hexagonal B1 Ca1 Ni4 (space group P6/mmm, no. 191), r2SCAN lattice parameters and atomic positions by LAK => G/A (ballistic) across (0001) 0.435 ×10¹⁵ S/m², G/A (ballistic) across (10-10) 0.452 ×10¹⁵ S/m², G/A (ballistic) across (11-20) 0.448 ×10¹⁵ S/m², G/A (ballistic) across (10-11) 0.490 ×10¹⁵ S/m²
orthorhombic B3 Co1 W3 (space group Cmcm, no. 63), r²SCAN geometry, a < b < c setting by r2SCAN => G/A (ballistic) across (001) 0.510 ×10¹⁵ S/m², G/A (ballistic) across (100) 0.434 ×10¹⁵ S/m², G/A (ballistic) across (010) 0.339 ×10¹⁵ S/m², G/A (ballistic) across (110) 0.427 ×10¹⁵ S/m², G/A (ballistic) across (101) 0.442 ×10¹⁵ S/m², G/A (ballistic) across (011) 0.420 ×10¹⁵ S/m²
Rh5Ga2As (space group Pbam), r2SCAN structure, axes c < a < b by PBEsol => G/A (ballistic) across (001) 0.493 ×10¹⁵ S/m², G/A (ballistic) across (100) 0.412 ×10¹⁵ S/m², G/A (ballistic) across (010) 0.384 ×10¹⁵ S/m², G/A (ballistic) across (110) 0.406 ×10¹⁵ S/m², G/A (ballistic) across (101) 0.455 ×10¹⁵ S/m², G/A (ballistic) across (011) 0.479 ×10¹⁵ S/m²
rocksalt scandium monoselenide (space group Fm-3m, no. 225), r2SCAN lattice parameters and atomic positions by LAK (remark: the lattice has imaginary phonons at 295 K in one or more functionals) => G/A (ballistic) across (001) 0.713 ×10¹⁵ S/m², G/A (ballistic) across (110) 0.791 ×10¹⁵ S/m², G/A (ballistic) across (111) 0.828 ×10¹⁵ S/m²
tetragonal Ba1 Ge3 Pt1 (space group I4mm, no. 107), r2SCAN lattice parameters and atomic positions by r2SCAN+SOC => G/A (ballistic) across (001) 0.336 ×10¹⁵ S/m², G/A (ballistic) across (100) 0.419 ×10¹⁵ S/m², G/A (ballistic) across (110) 0.403 ×10¹⁵ S/m², G/A (ballistic) across (101) 0.413 ×10¹⁵ S/m², G/A (ballistic) across (111) 0.401 ×10¹⁵ S/m²
tetragonal As2 Cu1 Y1 (space group P4/nmm, no. 129), r2SCAN lattice parameters and atomic positions by r2SCAN => G/A (ballistic) across (001) 0.0762 ×10¹⁵ S/m², G/A (ballistic) across (100) 0.495 ×10¹⁵ S/m², G/A (ballistic) across (110) 0.424 ×10¹⁵ S/m², G/A (ballistic) across (101) 0.461 ×10¹⁵ S/m², G/A (ballistic) across (111) 0.409 ×10¹⁵ S/m²
cubic B1 Li2 Pd3 (space group P4_332, no. 212), r2SCAN lattice parameters and atomic positions by LAK => G/A (ballistic) across (001) 0.311 ×10¹⁵ S/m², G/A (ballistic) across (110) 0.311 ×10¹⁵ S/m², G/A (ballistic) across (111) 0.314 ×10¹⁵ S/m²
Zr5Pt3 (space group P63/mcm), r2SCAN structure by LAK => G/A (ballistic) across (0001) 0.492 ×10¹⁵ S/m², G/A (ballistic) across (10-10) 0.242 ×10¹⁵ S/m², G/A (ballistic) across (11-20) 0.242 ×10¹⁵ S/m², G/A (ballistic) across (10-11) 0.448 ×10¹⁵ S/m²
rhombohedral Ag1 Ge1 Li2 (space group R-3m, no. 166), r2SCAN lattice parameters and atomic positions by LAK => G/A (ballistic) across (0001) 0.172 ×10¹⁵ S/m², G/A (ballistic) across (10-10) 0.395 ×10¹⁵ S/m², G/A (ballistic) across (11-20) 0.386 ×10¹⁵ S/m², G/A (ballistic) across (10-11) 0.394 ×10¹⁵ S/m²
LaAuAl3 (space group I4mm), r2SCAN structure by PBEsol => G/A (ballistic) across (001) 0.316 ×10¹⁵ S/m², G/A (ballistic) across (100) 0.347 ×10¹⁵ S/m², G/A (ballistic) across (110) 0.323 ×10¹⁵ S/m², G/A (ballistic) across (101) 0.348 ×10¹⁵ S/m², G/A (ballistic) across (111) 0.327 ×10¹⁵ S/m²
tetragonal Hf2 In1 Pd2 (space group P4/mbm, no. 127), r2SCAN lattice parameters and atomic positions by LAK => G/A (ballistic) across (001) 0.714 ×10¹⁵ S/m², G/A (ballistic) across (100) 0.282 ×10¹⁵ S/m², G/A (ballistic) across (110) 0.259 ×10¹⁵ S/m², G/A (ballistic) across (101) 0.663 ×10¹⁵ S/m², G/A (ballistic) across (111) 0.625 ×10¹⁵ S/m²
hexagonal P1 Sb3 Zr5 (space group P6_3/mcm, no. 193), r2SCAN lattice parameters and atomic positions by r2SCAN+SOC => G/A (ballistic) across (0001) 0.431 ×10¹⁵ S/m², G/A (ballistic) across (10-10) 0.316 ×10¹⁵ S/m², G/A (ballistic) across (11-20) 0.317 ×10¹⁵ S/m², G/A (ballistic) across (10-11) 0.396 ×10¹⁵ S/m²
beta-copper(II) selenide, r²SCAN geometry, a < b < c setting by r2SCAN+SOC => G/A (ballistic) across (001) 0.123 ×10¹⁵ S/m², G/A (ballistic) across (100) 0.398 ×10¹⁵ S/m², G/A (ballistic) across (010) 0.367 ×10¹⁵ S/m², G/A (ballistic) across (110) 0.383 ×10¹⁵ S/m², G/A (ballistic) across (101) 0.389 ×10¹⁵ S/m², G/A (ballistic) across (011) 0.342 ×10¹⁵ S/m²
LaNiC2 (space group Amm2), r2SCAN structure, axes a < b < c by LAK => G/A (ballistic) across (111) 0.474 ×10¹⁵ S/m²
cubic C1 In1 La3 (space group Pm-3m, no. 221), r2SCAN lattice parameters and atomic positions by r2SCAN+SOC => G/A (ballistic) across (001) 0.181 ×10¹⁵ S/m², G/A (ballistic) across (110) 0.178 ×10¹⁵ S/m², G/A (ballistic) across (111) 0.179 ×10¹⁵ S/m²
orthorhombic Co1 Ge2 Y1 (space group Cmcm, no. 63), r2SCAN-relaxed structure, c < a < b by r2SCAN => G/A (ballistic) across (111) 0.650 ×10¹⁵ S/m²
orthorhombic Ga13 Nb5 (space group Cmmm, no. 65), r2SCAN-relaxed structure, c < a < b by LAK => G/A (ballistic) across (111) 0.293 ×10¹⁵ S/m²
orthorhombic Rh2 Si1 (space group Pnma, no. 62) by r2SCAN (remark: not checked against measurements) => G/A (ballistic) across (001) 0.590 ×10¹⁵ S/m², G/A (ballistic) across (100) 0.505 ×10¹⁵ S/m², G/A (ballistic) across (010) 0.486 ×10¹⁵ S/m², G/A (ballistic) across (110) 0.491 ×10¹⁵ S/m², G/A (ballistic) across (101) 0.549 ×10¹⁵ S/m², G/A (ballistic) across (011) 0.529 ×10¹⁵ S/m²
tetragonal Ge3 La1 Rh1 (space group I4mm, no. 107), r2SCAN lattice parameters and atomic positions by r2SCAN => G/A (ballistic) across (001) 0.393 ×10¹⁵ S/m², G/A (ballistic) across (100) 0.369 ×10¹⁵ S/m², G/A (ballistic) across (110) 0.363 ×10¹⁵ S/m², G/A (ballistic) across (101) 0.383 ×10¹⁵ S/m², G/A (ballistic) across (111) 0.371 ×10¹⁵ S/m²
B2 MgAg by r2SCAN (remark: not checked against measurements) => G/A (ballistic) across (001) 0.792 ×10¹⁵ S/m², G/A (ballistic) across (110) 0.799 ×10¹⁵ S/m², G/A (ballistic) across (111) 0.850 ×10¹⁵ S/m², orientation-averaged ballistic conductance per unit area 0.812 ×10¹⁵ S/m²
hexagonal Lu1 Rh1 Sn1 (space group P-62m, no. 189), r2SCAN lattice parameters and atomic positions by LAK => G/A (ballistic) across (0001) 0.479 ×10¹⁵ S/m², G/A (ballistic) across (10-10) 0.366 ×10¹⁵ S/m², G/A (ballistic) across (11-20) 0.366 ×10¹⁵ S/m², G/A (ballistic) across (10-11) 0.480 ×10¹⁵ S/m²
cubic Au1 Ga1 Li2 (space group F-43m, no. 216) by r2SCAN (remark: not checked against measurements) => G/A (ballistic) across (001) 0.848 ×10¹⁵ S/m², G/A (ballistic) across (110) 0.824 ×10¹⁵ S/m², G/A (ballistic) across (111) 0.839 ×10¹⁵ S/m², orientation-averaged ballistic conductance per unit area 0.836 ×10¹⁵ S/m²
orthorhombic Ba1 Zn5 (space group Cmcm, no. 63), crystal structure from r²SCAN, lattice constants ordered c < b < a by r2SCAN => G/A (ballistic) across (111) 0.417 ×10¹⁵ S/m²
fcc lanthanum, r2SCAN lattice parameters and atomic positions by PBEsol (remark: the structure isn't fully relaxed; the lattice has imaginary phonons at 295 K in one or more functionals) => G/A (ballistic) across (001) 0.945 ×10¹⁵ S/m², G/A (ballistic) across (110) 0.925 ×10¹⁵ S/m², G/A (ballistic) across (111) 0.938 ×10¹⁵ S/m²
MnP-type palladium monogermanide (space group Pnma, no. 62), structure optimized with r2SCAN, axes chosen so that c > a > b by LAK => G/A (ballistic) across (001) 0.407 ×10¹⁵ S/m², G/A (ballistic) across (100) 0.539 ×10¹⁵ S/m², G/A (ballistic) across (010) 0.487 ×10¹⁵ S/m², G/A (ballistic) across (110) 0.523 ×10¹⁵ S/m², G/A (ballistic) across (101) 0.519 ×10¹⁵ S/m², G/A (ballistic) across (011) 0.481 ×10¹⁵ S/m²
cubic Au2 In1 Lu1 (space group Fm-3m, no. 225), r2SCAN lattice parameters and atomic positions by HSE06 => G/A (ballistic) across (001) 0.622 ×10¹⁵ S/m², G/A (ballistic) across (110) 0.629 ×10¹⁵ S/m², G/A (ballistic) across (111) 0.670 ×10¹⁵ S/m²
LuPt (space group Pnma), r2SCAN structure, axes b < c < a by HSE06 => G/A (ballistic) across (001) 0.401 ×10¹⁵ S/m², G/A (ballistic) across (100) 0.499 ×10¹⁵ S/m², G/A (ballistic) across (010) 0.592 ×10¹⁵ S/m², G/A (ballistic) across (110) 0.569 ×10¹⁵ S/m², G/A (ballistic) across (101) 0.431 ×10¹⁵ S/m², G/A (ballistic) across (011) 0.507 ×10¹⁵ S/m²
hexagonal Sb3 Zn1 Zr5 (space group P6_3/mcm, no. 193), r2SCAN lattice parameters and atomic positions by r2SCAN+SOC => G/A (ballistic) across (0001) 0.257 ×10¹⁵ S/m², G/A (ballistic) across (10-10) 0.233 ×10¹⁵ S/m², G/A (ballistic) across (11-20) 0.235 ×10¹⁵ S/m², G/A (ballistic) across (10-11) 0.267 ×10¹⁵ S/m²
orthorhombic Ni1 P2 Ta1 (space group Pnma, no. 62), structure optimized with r2SCAN, axes chosen so that c > a > b by HSE06 => G/A (ballistic) across (111) 0.307 ×10¹⁵ S/m²
orthorhombic Ca7 N2 Tl3 (space group Cmmm, no. 65), r2SCAN-relaxed structure, c < a < b by PBEsol => G/A (ballistic) across (111) 0.397 ×10¹⁵ S/m²
tetragonal P2 Ru2 Sr1 (space group I4/mmm, no. 139), r2SCAN lattice parameters and atomic positions by PBEsol => G/A (ballistic) across (001) 0.313 ×10¹⁵ S/m², G/A (ballistic) across (100) 0.374 ×10¹⁵ S/m², G/A (ballistic) across (110) 0.365 ×10¹⁵ S/m², G/A (ballistic) across (101) 0.380 ×10¹⁵ S/m², G/A (ballistic) across (111) 0.366 ×10¹⁵ S/m²
WC-type molybdenum phosphide, r2SCAN lattice parameters and atomic positions by HSE06 => G/A (ballistic) across (0001) 0.703 ×10¹⁵ S/m², G/A (ballistic) across (10-10) 0.580 ×10¹⁵ S/m², G/A (ballistic) across (11-20) 0.583 ×10¹⁵ S/m², G/A (ballistic) across (10-11) 0.656 ×10¹⁵ S/m²